DFT results

Crystal	Symmetry	Method	Result
orthorhombic Mg3Pd3Zn2	Immm, #71	r2SCAN+rVV10	particle elongation (Gibbs–Wulff construction) 1.04; Wulff shape flatness 1.01; weighted surface energy of the Wulff shape 1.412 J/m²; energy of formation of a 5 nm nanocrystal -0.383 eV per atom; ECS sphericity 0.95
CaZnF4	I41/a	DFT (r2SCAN)	particle elongation (Gibbs–Wulff construction) 1; Wulff shape flatness 1.09; area fraction of the dominant facet family in the Wulff shape 36 %; weighted surface energy of the Wulff shape 0.64 J/m²; energy of formation of a 5 nm nanocrystal -3.341 eV per atom; ECS sphericity 0.948
tetragonal La4As2O	I4/mmm, #139	r2SCAN+rVV10	particle elongation (Gibbs–Wulff construction) 1.15; Wulff shape flatness 1; weighted surface energy of the Wulff shape 0.75 J/m²; energy of formation of a 5 nm nanocrystal -1.625 eV per atom; ECS sphericity 0.95; A({001})/A_total from the Wulff construction 11.5 %
orthorhombic PbSc3Te2	Immm, #71	r2SCAN+rVV10	particle elongation (Gibbs–Wulff construction) 1; Wulff shape flatness 1.08; weighted surface energy of the Wulff shape 0.67 J/m²; energy of formation of a 5 nm nanocrystal -0.939 eV per atom; ECS sphericity 0.83
rhombohedral Zr3C2	R-3m, #166	DFT (r2SCAN)	particle elongation (Gibbs–Wulff construction) 1; Wulff shape flatness 1.471; weighted surface energy of the Wulff shape 1.71 J/m²; energy of formation of a 5 nm nanocrystal -0.616 eV per atom
tetragonal Cu3GeS4	I-42m, #121	r2SCAN+rVV10	particle elongation (Gibbs–Wulff construction) 1.03; Wulff shape flatness 1; weighted surface energy of the Wulff shape 0.76 J/m²; energy of formation of a 5 nm nanocrystal -0.326 eV per atom; ECS sphericity 0.96; A({001})/A_total from the Wulff construction 6 %
orthorhombic BiMg2VO6	Cmcm, #63	DFT (r2SCAN)	particle elongation (Gibbs–Wulff construction) 1.18; Wulff shape flatness 1.114; area fraction of the dominant facet family in the Wulff shape 33 %; weighted surface energy of the Wulff shape 0.84 J/m²; energy of formation of a 5 nm nanocrystal -2.390 eV per atom; ECS sphericity 0.93
orthorhombic NiPdSi2	Pmc21, #26	DFT (r2SCAN)	particle elongation (Gibbs–Wulff construction) 1.07; Wulff shape flatness 1.13; area fraction of the dominant facet family in the Wulff shape 19.1 %; weighted surface energy of the Wulff shape 1.55 J/m²; energy of formation of a 5 nm nanocrystal -0.317 eV per atom; ECS sphericity 0.95
tetragonal BaIr2Sn2	P4/nmm, #129	r2SCAN+rVV10	particle elongation (Gibbs–Wulff construction) 1.01; Wulff shape flatness 1; area fraction of the dominant facet family in the Wulff shape 25 %; weighted surface energy of the Wulff shape 1.19 J/m²; energy of formation of a 5 nm nanocrystal -0.279 eV per atom; ECS sphericity 0.97
monoclinic Ca2Mn3O8	C2/m, #12	DFT (r2SCAN)	particle elongation (Gibbs–Wulff construction) 1.19; Wulff shape flatness 1.17; area fraction of the dominant facet family in the Wulff shape 39 %; weighted surface energy of the Wulff shape 1.13 J/m²; energy of formation of a 5 nm nanocrystal -2.417 eV per atom; ECS sphericity 0.92
Cr3BO6	Pnma	DFT (r2SCAN)	particle elongation (Gibbs–Wulff construction) 1.05; Wulff shape flatness 1.06; area fraction of the dominant facet family in the Wulff shape 44 %; weighted surface energy of the Wulff shape 1.664 J/m²; energy of formation of a 5 nm nanocrystal -2.339 eV per atom; ECS sphericity 0.94
monoclinic Sc2O3	-	DFT (r2SCAN)	particle elongation (Gibbs–Wulff construction) 1.03; Wulff shape flatness 1.46; area fraction of the dominant facet family in the Wulff shape 32 %; weighted surface energy of the Wulff shape 1.132 J/m²; energy of formation of a 5 nm nanocrystal -3.684 eV per atom; ECS sphericity 0.88
rhombohedral AuInBi	R-3m, #166	r2SCAN+rVV10	particle elongation (Gibbs–Wulff construction) 1.04; Wulff shape flatness 1.71; area fraction of the dominant facet family in the Wulff shape 39 %; weighted surface energy of the Wulff shape 0.614 J/m²; energy of formation of a 5 nm nanocrystal -0.004 eV per atom; ECS sphericity 0.88
orthorhombic SrGa2B2O7	Cmcm, #63	DFT (r2SCAN)	particle elongation (Gibbs–Wulff construction) 1.171; Wulff shape flatness 1.03; area fraction of the dominant facet family in the Wulff shape 36 %; weighted surface energy of the Wulff shape 1.07 J/m²; energy of formation of a 5 nm nanocrystal -2.470 eV per atom; ECS sphericity 0.93
tetragonal TaMo2O6	P42/mnm, #136	DFT (r2SCAN)	particle elongation (Gibbs–Wulff construction) 1.2; Wulff shape flatness 1; area fraction of the dominant facet family in the Wulff shape 39 %; weighted surface energy of the Wulff shape 1.392 J/m²; energy of formation of a 5 nm nanocrystal -2.247 eV per atom; ECS sphericity 0.93
tetragonal Tl4Zn3F10	I4/mmm, #139	r2SCAN+rVV10	particle elongation (Gibbs–Wulff construction) 1; Wulff shape flatness 2.165; area fraction of the dominant facet family in the Wulff shape 53 %; weighted surface energy of the Wulff shape 0.38 J/m²; energy of formation of a 5 nm nanocrystal -2.270 eV per atom
orthorhombic Ba2DyCu2CoO7	Pmmm, #47	DFT (r2SCAN)	particle elongation (Gibbs–Wulff construction) 1.1; Wulff shape flatness 1.08; area fraction of the dominant facet family in the Wulff shape 22 %; weighted surface energy of the Wulff shape 0.95 J/m²; energy of formation of a 5 nm nanocrystal -2.058 eV per atom; ECS sphericity 0.95
chalcopyrite AgInSe2	-	r2SCAN+rVV10	particle elongation (Gibbs–Wulff construction) 1.2; Wulff shape flatness 1; area fraction of the dominant facet family in the Wulff shape 43 %; weighted surface energy of the Wulff shape 0.47 J/m²; energy of formation of a 5 nm nanocrystal -0.394 eV per atom; ECS sphericity 0.925
monoclinic Sr2SiO4	-	DFT (r2SCAN)	particle elongation (Gibbs–Wulff construction) 1.022; Wulff shape flatness 1.07; area fraction of the dominant facet family in the Wulff shape 19 %; weighted surface energy of the Wulff shape 0.96 J/m²; energy of formation of a 5 nm nanocrystal -3.190 eV per atom; ECS sphericity 0.94
Y2Hf2N3	C2/m	DFT (r2SCAN)	particle elongation (Gibbs–Wulff construction) 1.21; Wulff shape flatness 1.01; area fraction of the dominant facet family in the Wulff shape 68 %; weighted surface energy of the Wulff shape 1.447 J/m²; energy of formation of a 5 nm nanocrystal -1.472 eV per atom; ECS sphericity 0.83
NaZr2(PO4)3	R-3c	r2SCAN+rVV10	particle elongation (Gibbs–Wulff construction) 1; Wulff shape flatness 1.07; area fraction of the dominant facet family in the Wulff shape 75 %; weighted surface energy of the Wulff shape 1.00 J/m²; energy of formation of a 5 nm nanocrystal -2.849 eV per atom; ECS sphericity 0.868
orthorhombic LuMgGaS4	Imma, #74	DFT (r2SCAN)	particle elongation (Gibbs–Wulff construction) 1.08; Wulff shape flatness 1.06; area fraction of the dominant facet family in the Wulff shape 44 %; weighted surface energy of the Wulff shape 0.518 J/m²; energy of formation of a 5 nm nanocrystal -1.407 eV per atom; ECS sphericity 0.91
monoclinic Rb2(OH)Br	P21/m, #11	r2SCAN+rVV10	particle elongation (Gibbs–Wulff construction) 1.01; Wulff shape flatness 1.146; area fraction of the dominant facet family in the Wulff shape 26 %; weighted surface energy of the Wulff shape 0.23 J/m²; energy of formation of a 5 nm nanocrystal -1.609 eV per atom; ECS sphericity 0.90
orthorhombic Sc3Ge4	Cmcm, #63	DFT (r2SCAN)	particle elongation (Gibbs–Wulff construction) 1.02; Wulff shape flatness 1; area fraction of the dominant facet family in the Wulff shape 23 %; weighted surface energy of the Wulff shape 1.047 J/m²; energy of formation of a 5 nm nanocrystal -0.584 eV per atom; ECS sphericity 0.95